Simulation summary

PET-OMat-S (machine-learned potential) gives Hf₂Mo₂CN₃ (P6̄m2) a volume of 11 Å³/atom.